Simulation summary

When Ir in an interstitial position in GaN (in the q = +1 charge state) is calculated with r2SCAN meta-GGA (remark: such values missed their lab check, which had only other elements), the initial-state contribution to the Ga 2p XPS binding-energy shift from the pristine crystal, averaged over 2 atoms 2.3 Å from the defect centre is 0.95 eV, the Ga 2p XPS binding energy shift from the pristine host (initial-state approximation, one atom 2.6 Å away from the defect center) is 0.31 eV, the Ga 2p XPS binding energy shift from the pristine host (initial-state approximation, one atom 2.7 Å away from the defect center) is 0.63 eV, the initial-state contribution to the Ga 2p XPS binding-energy shift from the pristine crystal, averaged over 2 atoms 2.8 Å from the defect centre is 0.38 eV and the Ga 2p XPS binding energy shift from the pristine host (initial-state approximation, one atom 3.4 Å away from the defect center) is 0.25 eV.